Computed values

r²SCAN gives ZnGa6Sn2 (C2/m) a mean Bader atomic volume of zinc of 15.7 Å³, a mean Bader atomic volume of gallium of 20.7 Å³ and a mean Bader atomic volume of tin of 27.5 Å³.
r²SCAN predicts that Pt₂NiCo (P4/mmm, No. 123) has a volume per atom of 13 Å³/atom.
r2SCAN+rVV10 gives NiNb₂Se₆ (C2/m, No. 12) a K_0 of 41 GPa.
r²SCAN predicts that Al₄Ga₄Mn₄Y (I4/mmm, No. 139) has an unscreened free-carrier plasma energy ħω_p of 3.71 eV, a lowest volume plasmon energy E_p of 16.08 eV, a solar absorptance α_s (opaque) of 43 %, a visible transmittance T_vis at a film thickness of 10 nm of 28 %, a hyperbolic spectral bandwidth Δ(ħω) of 0.00 eV and a mean interband ε″ (800–2500 nm) of 38.
r2SCAN+U gives Fe4GeO8 (C2/m) a slope of E_g versus pressure of 1.2 meV/GPa, a computed volume deformation potential of the band gap a_V of -0.19 eV, a computed hydrostatic deformation potential of the lowest direct gap (dE/d ln V) of -0.24 eV, a volume scaling exponent of the magnetic moment of 0.07 and a bulk modulus of 157 GPa.
r²SCAN predicts that NiSc₄Ge₃ (Pmm2, No. 25) has a ΔH_f of -0.8 eV per atom.
r²SCAN predicts that CuRh₆Mn (P4/mmm, No. 123) has a V_zz(Mn) of -0.16 ×10²¹ V/m², an electric field gradient asymmetry η at the manganese nucleus of 0.00, a magnitude of the Mn quadrupole coupling constant of 1.30 MHz, a highest zero-field quadrupole resonance frequency of the Mn nuclei of 0.389 MHz, a V_zz(Cu) of 0.14 ×10²¹ V/m² and an electric field gradient asymmetry η at the copper nucleus of 0.00.
r²SCAN gives Sn₄AlAu₃Sr₂ (P4̄m2, No. 115) an interband contribution to ε_2 at 0.5 eV of 41, an interband contribution to ε_2 at 0.75 eV of 24, an interband contribution to ε_2 at 1 eV of 18, an interband contribution to ε_2 at 1.25 eV of 11, an interband contribution to ε_2 at 1.5 eV of 17 and an interband contribution to ε_2 at 2 eV of 20.